Calculated properties

SrPbO2 (No. 15) by r2SCAN+rVV10 => orientation-averaged dn/dp 12.52 10⁻³ per GPa, max. stress optical coefficient (SOC) 18.83 per TPa, maximum acousto-optic figure of merit M2 for longitudinal waves 23.88 10⁻¹⁵ s³/kg, Brillouin figure (n⁷p²/ρv)_max 886 10⁻⁹ m² s/kg